{"compound": "C14H12O8S4", "space_group": "P-1", "system": "+1% uniaxial strain along [001], other dimensions held", "method": "HSE06+D3(BJ)", "computed band-gap energy [eV]": 1.61}